Calculated properties

Task: estimate the r2SCAN-D4//ωB97X-D3(BJ) result for the TiF2(OH)⁺ + F + 2e⁻ channel in electron ionization of gaseous TiF3(OH) (remark: not checked against measurements).
Answer: 0 K thermochemical threshold energy 14.35 eV

Task: estimate the DFT (r2SCAN) result for an O atom (bonded to 3 In and 1 Ga; to 3 In without the defect; 3.89 Å from the defect) at an O vacancy (charge 0; the missing O was bonded to 1 In, 1 Ga and 2 Zn; nearest metals In at 1.9 Å, Zn at 2.0 Å, Zn at 2.2 Å, Ga at 2.3 Å and Zn at 3.6 Å) in amorphous InGaZnO4 of low density (5.53 g/cm³) (remark: not checked against measurements; a learned potential made the glass; with the core hole its sign may differ).
Answer: O 1s binding energy shift in the initial-state approximation, relative to the O mean in the pristine film 0.19 eV and initial-state O 1s core-level binding energy shift relative to the same atom in the defect-free structure 0.29 eV

Task: estimate the RPBE//rev-vdW-DF2 result for adsorbed N(CH3)2 on the Al-terminated (001) surface of θ-CuAl2 (1.46 nm² cell) (remark: not checked against measurements).
Answer: mean formation energy per adsorbate at 0.7 per nm², referenced to CH4(g), NH3(g) and H2(g) 1.88 eV, mean formation energy per adsorbate at 1.4 per nm², referenced to CH4(g), NH3(g) and H2(g) 1.88 eV, mean formation energy per adsorbate at 2.1 per nm², referenced to CH4(g), NH3(g) and H2(g) 1.94 eV, mean formation energy per adsorbate at 2.7 per nm², referenced to CH4(g), NH3(g) and H2(g) 1.97 eV, mean formation energy per adsorbate at 3.4 per nm², referenced to CH4(g), NH3(g) and H2(g) 2.02 eV and mean formation energy per adsorbate at 4.1 per nm², referenced to CH4(g), NH3(g) and H2(g) 2.09 eV

Task: estimate the CCSD(T)//ωB97X-D3(BJ) result for gas-phase SiH4 activation by MoCl4 through oxidative addition to yield MoH(SiH3)Cl4 (remark: the same calculation in ωB97M-V missed its lab check on activation energies; part of the path wasn't followed, so the barrier may be higher; its basis overbinds saddles with such heavy atoms, so the barrier is probably too low).
Answer: singlet TS enthalpy at 298 K with respect to the isolated reactants 113.4 kJ/mol

Q: What does PBE0-D3(BJ)/SMD//B3LYP-D4 with 12 explicit outer waters give for the conversion of [SiF2(OH)2(H2O)] to [SiF3(OH)(H2O)2] by uptake of one HF molecule in water (remark: not checked against measurements, and ωB97M-V/SMD's mean absolute error on binding constants is 1.8 log units)?
A: The decimal logarithm of the equilibrium constant K at 25 °C is 1.6.

Task: estimate the hybrid DFT (HSE06) result for As on N's site in beta-Si3N4 (P63/m) (in its lowest form at each charge) (remark: not checked against measurements).
Answer: P_min (q = +2, EF at VBM), lowest principal value of the elastic dipole tensor Pij (P > 0 for expansion) 1.8 eV, intermediate principal value of the elastic dipole tensor (positive = expansive) for charge state +2, Fermi level at the VBM 34.2 eV and maximum eigenvalue of the elastic dipole tensor Pij for q = +2 and EF = E_VBM (positive = expansive) 34.2 eV

Q: What does DFT (PBEsol) give for interstitial P in Al (Fm-3m) (remark: not checked against measurements; a host atom left its site as it relaxed; may not be converged with the cell's size)?
A: The relative formation energy of P (most stable site = 0) is 1.38 eV.

Q: What does transition-state theory on rev-vdW-DF2 on r2SCAN+rVV10 geometries give for one Ne atom in amorphous SiBCN with 8% H (modelled as Si28B24N54C8H10) (remark: not checked against measurements; the glass is a bond-switching model; uncertain by an order of magnitude or more; a real film may be far more permeable; in some cells the top is approximate, as no saddle converged)?
A: The log10 permeability in mol/(m s Pa) at 25 °C (dilute-gas limit, median of 5 cells) is -23.1, the log10 permeability in mol/(m s Pa) at 200 °C (dilute-gas limit, median of 5 cells) is -19.7 and the log10 permeability in mol/(m s Pa) at 400 °C (dilute-gas limit, median of 5 cells) is -17.9.

Q: What does r2SCAN+rVV10 give for Pca2₁ ZrO2 with Zn on 3.12% and W on 3.12% of the cation sites (stress-free, one quasi-random Zr30ZnWO64 cell) (remark: not checked against measurements)?
A: The mean optical dielectric constant is 5.11.

Q: What does ωB97M-V//PBE0-D3(BJ) give for the gas-phase reaction SbH2(vinyl) → SbH3 + C2H2 (remark: not checked against measurements)?
A: The ΔH^‡(298 K), single step is 319.1 kJ/mol, the ΔG^‡ for one step at 298 K, 1 bar is 316 kJ/mol, the ΔG^‡ for one step at 500 K, 1 bar is 313 kJ/mol and the ΔG^‡ for one step at 700 K, 1 bar is 309 kJ/mol.

Task: estimate the r2SCAN+rVV10 result for CH4 on the bare RuAl(110) surface (coverage 1.00 per nm², intact).
Answer: distortion energy of the surface on adsorption 0.02 eV, adsorbate distortion energy 0.02 eV, interaction energy (E_int) of the distorted fragments, adsorbate and surface -0.30 eV, nonlocal dispersion contribution to the adsorption energy -0.14 eV, zero-point energy change upon adsorption (ΔZPE) 0.01 eV and highest-frequency harmonic mode of the adsorbate 3154 cm-1

Q: What does LAK on r2SCAN geometries give for N-substituted 4H-SiC (P63mc, 6.25% of Si atoms replaced, dopant density 3.0×10²¹ cm⁻³) (periodic array of neutral dopants, site beside 4 C (quasi-cubic), at the undoped r2SCAN lattice, site symmetry m, no spin-orbit coupling) (remark: not checked against measurements)?
A: The computed undoped band-gap energy Eg0 is 3.008 eV.